{"compound": "adsorbed Si3H8 on Si/Ti-terminated Ti5Si3(0001)", "method": "r2SCAN+rVV10//rev-vdW-DF2", "remark": "the same calculation in rev-vdW-DF2 missed its lab check; run without spin, with rev-vdW-DF2's change with spin added; the program warned about an electronic state", "chemisorption or physisorption energy (negative if bound) [eV]": -2.74, "formation energy with SiH4(g) and H2(g) as reference states [eV]": -2.56}
{"compound": "RuF4 adsorbed on I-precovered (4.7 nm⁻²) Al-terminated RuAl(100)", "system": "1.07 nm² cell", "method": "rev-vdW-DF2", "remark": "this method missed its lab check on clean surfaces", "chemisorption or physisorption energy (negative if bound) [eV]": -6.93, "E_ads − E_ads(clean surface), positive if weaker [eV]": 1.45}
{"compound": "F adatom on Ru(0001) precovered with 7.9 O atoms per nm²", "system": "1.02 nm² cell", "method": "rev-vdW-DF2", "remark": "this method missed its lab check on clean surfaces", "chemisorption or physisorption energy (negative if bound) [eV]": -3.80, "E_ads − E_ads(clean surface), positive if weaker [eV]": 0.48}
{"compound": "Al(iBu)3 adsorbed on α-cristobalite SiO2(101) with 4.9 single silanols per nm²", "system": "coverage 0.61 per nm², intact", "method": "r2SCAN+rVV10", "remark": "this method missed its lab check", "E_slab+ads − E_slab − E_ads,free [eV]": -1.45}
{"compound": "BuOH adsorbed on bare W(110)", "system": "coverage 0.88 per nm², intact", "method": "rev-vdW-DF2", "remark": "the same calculation in r2SCAN+rVV10 missed its lab check", "E_slab+ads − E_slab − E_ads,free [eV]": -1.16}
{"compound": "MeSO3H adsorbed on Si(100)-(2×1), with one H on each dimer atom", "system": "coverage 0.85 per nm², intact", "method": "r2SCAN+rVV10", "remark": "not checked against measurements", "E_slab+ads − E_slab − E_ads,free [eV]": -0.42}
{"compound": "SiClF3 adsorbed on Si-terminated ZrSi2(021) (axes c < a < b)", "method": "r2SCAN+rVV10//rev-vdW-DF2", "remark": "the same calculation in rev-vdW-DF2 missed its lab check", "chemisorption or physisorption energy (negative if bound) [eV]": -0.28, "ΔE_form (ref. HF(g), SiH4(g), HCl(g), H2(g)) [eV]": -5.26}
{"compound": "TMIn precursor adsorbed on a bare (110)-oriented InP substrate", "system": "coverage 0.68 per nm², intact", "method": "RPBE-D3//r2SCAN+rVV10", "remark": "the same calculation in r2SCAN+rVV10 missed its lab check; partly dissociated, with a bond stretched by over 18%; at best metastable, as a reacted form is lower in r2SCAN+rVV10", "E_slab+ads − E_slab − E_ads,free [eV]": -1.10}